Simulation summary

| Crystal | Space group | Functional | Remark | Formation energy per atom [eV atom⁻¹] |
|---|---|---|---|---|
| orthorhombic Ag2InSn | Amm2 | optB86b-vdW | doubtful: it includes the strain energy of another functional's geometry | 0.0 |
| monoclinic CdHgSSe | Cc | vdW-DF3-opt2 | - | -0.4 |
| tetragonal AlTi2Zn | I4/mmm | r2SCAN meta-GGA | - | -0.3 |
| tetragonal thorium nitride iodide (ThNI) | P4/nmm | MACE-MPA-0+D3(BJ) (machine-learned potential) | - | -2.0 |